r2SCAN+rVV10 gives (cyclopentadienyl)tris(dimethylamido)hafnium adsorbed on a full inhibitor layer of 3-hexyne (bound by hexyne → C6H9* + ½ H2; 2.7 per nm²), less one molecule per cell, on bare Cu(111) (1.48 nm² cell) a shortest distance from the molecule's H to the surface's Cu of 2.81 Å, a height of the precursor's Hf above the undisturbed layer's top heavy atom of 2.1 Å and a net Bader charge of the adsorbed molecule of -0.02 e.
r2SCAN+rVV10 gives (benzene)(1,3-cyclohexadiene)ruthenium adsorbed on model native oxide of Cu: Cu<sub>2</sub>O(100), bridging OH coverage 5.6 per nm² (supercell area of 1.43 nm²) a shortest distance from the molecule's H to the surface's Cu of 2.43 Å, an elongation of the molecule's most stretched Ru-C bond on adsorption of 4 % and a net Bader charge of the adsorbed molecule of 0.01 e.